[DFT-r2SCAN] Ga0.5In0.27Sn0.23O1.61 glass (remark: a learned potential made the glass): static k value = 13.8